Calculated properties

At the at 0 K, r²SCAN level, NaAg₇Ta₈O₂₄ (space group R3) shows a max. clamped EO coefficient rij of 134.50 pm/V, a clamped Pockels figure of merit n³r maximised over direction of 1837.4 pm/V and a maximum clamped n³r/ε (ε along the applied field) of 3.23 pm/V. According to at 0 K, r²SCAN+rVV10, VTeCl₃OF₄ (space group Cm) has a max. clamped EO coefficient rij of 19.88 pm/V, a max. n³r^S of 109.7 pm/V and a clamped n³r/ε in the optimal direction (ε parallel to the applied field) of 10.72 pm/V. At the at 0 K, r²SCAN level, KVWO₆ (space group Cc) shows a max. clamped EO coefficient rij of 44.55 pm/V, a maximum clamped n³r/ε (ε along the applied field) of 16.57 pm/V and a clamped Pockels figure of merit n³r maximised over direction of 412.6 pm/V. According to at 0 K, r²SCAN, La₃Ge₄Si₂N₁₁ (space group P4bm) has a max. clamped EO coefficient rij of 1.98 pm/V, a max. n³r^S of 25.3 pm/V and a clamped n³r/ε in the optimal direction (ε parallel to the applied field) of 2.03 pm/V. At the at 0 K, r²SCAN level, AgVWO₆ (space group Cc) shows a max. clamped EO coefficient rij of 54.37 pm/V, a maximum clamped n³r/ε (ε along the applied field) of 18.20 pm/V and a clamped Pockels figure of merit n³r maximised over direction of 623.3 pm/V. According to at 0 K, r²SCAN+rVV10, NaSbSeS (space group Cc) has a max. clamped EO coefficient rij of 26.46 pm/V, a max. n³r^S of 546.6 pm/V and a clamped n³r/ε in the optimal direction (ε parallel to the applied field) of 40.83 pm/V.